{"formula": "cubic Tl3TaSe4 (thallium tantalum selenide)", "sg": "I-43m", "xc": "r2SCAN+rVV10", "DOS effective mass of electrons mde [m0]": 2.79, "density of states effective mass of holes mdh [m0]": 3.45, "minimum CB to CB+1 separation ΔE_min around the CBM [eV]": 0.00, "minimum directional electron effective mass [m0]": 0.80, "effective electron mass mn* in the direction of largest mass [m0]": 0.80, "magnitude of the exchange splitting of the conduction band edge [eV]": 0.00}
{"formula": "La12Ni6Ag", "sg": "Im-3", "xc": "r2SCAN", "ρ [g/cm^3]": 6.76, "signed distance to the hull of all other phases (positive above) [meV/atom]": -7, "atomisation energy per atom [eV per atom]": 4.33, "DOS at EF [per eV per atom]": 0.94}
{"formula": "orthorhombic AgZnInTe3", "sg": "C2221", "xc": "HSE06", "calculated direct band gap [eV]": 1.27, "bandgap calculated with spin–orbit coupling (SOC) [eV]": 1.01}
{"formula": "SiO2", "sg": "Cm", "case": "V on Si's site", "xc": "the study of a defect (r2SCAN, against HSE06's band edges)", "ΔHf of the defect at EF = E_VBM + Eg/2 in its most favorable growth limit [eV]": 1.23}
{"formula": "rhombohedral YCu3Te3", "sg": "R-3", "xc": "HSE06 with spin-orbit coupling where it matters, averaged at 300 K, over all directions", "avg. mh* at the HSE06 level [m0]": 0.29}
{"formula": "β-zirconium monosilicide", "case": "isolated Sn solute atom", "xc": "r2SCAN", "dilute heat of solution of Sn [eV]": 0.41, "Sn solution enthalpy at saturation [eV]": 0.95, "misfit volume of Sn [Å^3]": 10.6}
{"formula": "(312) tetragonal Zr4IrCu surface", "sg": "I422", "xc": "r2SCAN", "surface formation energy [J/m²]": 1.9}
{"formula": "rhombohedral NaLuTe2", "sg": "R-3m", "xc": "r2SCAN+rVV10", "K0 [GPa]": 36}
{"formula": "(201) orthorhombic Cu3VTe2Se2 surface", "sg": "Cmm2", "xc": "r2SCAN", "remark": "may be polar", "surface formation energy [J/m²]": 0.5}
{"formula": "(100) monoclinic InAsTe3 surface", "sg": "P21/c", "xc": "r2SCAN", "surface formation energy [J/m²]": 0.0}
{"formula": "(11-20) hexagonal Hf5BSb3 surface", "sg": "P63/mcm", "xc": "r2SCAN", "vacuum work function [eV]": 4.2}
{"formula": "orthorhombic CdZn2O3", "sg": "Cmc21", "xc": "HSE06", "calculated direct band gap [eV]": 1.87}
{"formula": "(100) cubic Mg6GeO8 surface", "sg": "Fm-3m", "xc": "r2SCAN", "adsorption energy E_ads of H2O on a surface metal or metalloid cation [eV]": -0.75, "adsorption energy E_ads of NH3 on a surface metal or metalloid cation [eV]": -0.69, "ΔΔE_ads(H2O − NH3) at a metal/metalloid ion site [eV]": -0.05}
{"formula": "(0001) rhombohedral Mg4NiRh3 surface", "sg": "R-3m", "case": "no spin", "xc": "r2SCAN", "vacuum work function [eV]": 3.9}
{"formula": "Ti2MoAu", "sg": "Fm-3m", "xc": "r2SCAN", "magnetic moment per atom [μ_B/atom]": 0.0}
{"formula": "alpha-diniobium carbide", "sg": "Pnma", "case": "interstitial hydrogen", "xc": "r2SCAN", "interstitial hydrogen binding energy [eV]": 0.72, "ΔV on adding one H atom [Å^3]": 1.7, "net cell magnetic moment change ΔM for one added H atom [Bohr magnetons]": 0.00}
{"formula": "orthorhombic GeNb3Te6", "sg": "Pnma", "xc": "r2SCAN+D4", "calculated energy gap [eV]": 0.0}
{"formula": "(210) A15 trivanadium silicide surface", "xc": "RPBE", "non-dissociative N2 adsorption energy with the RPBE functional [eV]": -2.32}
{"formula": "hexagonal CoCN2 (cobalt carbodiimide)", "sg": "P63/mmc", "xc": "r2SCAN+U", "largest local moment [Bohr magnetons]": 2.58, "saturation magnetic polarisation Js [T]": 0.00, "magnetic energy difference ΔE = E_other − EFM (lowest-energy other order) [meV per magnetic atom]": -60}
{"formula": "CaFe(CO3)2", "sg": "P-1", "xc": "r2SCAN+U", "mean atomic volume [Å³/atom]": 11}
{"formula": "tetragonal Sr2GeO4 (strontium orthogermanate)", "sg": "I4/mmm", "xc": "r2SCAN", "ρ [g/cm^3]": 5.70, "signed distance to the hull of all other phases (positive above) [meV/atom]": 75, "atomisation energy per atom [eV per atom]": 5.36}
{"formula": "orthorhombic Mn3Pd5", "sg": "Cmmm", "xc": "r2SCAN", "mean atomic volume [Å³/atom]": 15}
{"formula": "(011) triclinic Cs2PbO2 surface", "sg": "P-1", "xc": "r2SCAN+rVV10", "depth of the conduction band minimum below the vacuum level in semilocal DFT [eV]": 1.00, "semilocal ionization energy [eV]": 3.10}
{"formula": "Sr2Pt7In12", "sg": "P-6", "xc": "r2SCAN", "K0 [GPa]": 95}